CH3CH2CH2 on the (100) surface of rhodium by rev-vdW-DF2 => shortest adsorbate-to-substrate C–Rh bond distance 2.09 Å, shortest adsorbate-to-substrate H–Rh bond distance 1.89 Å, d_C–H of the adsorbed species 1.16 Å, length of the longest C-C bond within the adsorbed species 1.53 Å